r2SCAN run on PrNiGe3 in Cmmm, no. 65 finished: Tc for a Coulomb pseudopotential of 0.10 with 4f moments neglected = 0.86 K, Tc for a Coulomb pseudopotential of 0.16 with 4f moments neglected = 0.16 K